First-principles data

According to revPBE, orthorhombic NbAg3Se4 (space group Ima2) (remark: doubtful: it includes the strain energy of another functional's geometry) has a formation energy from the elements of -0.20 eV atom⁻¹.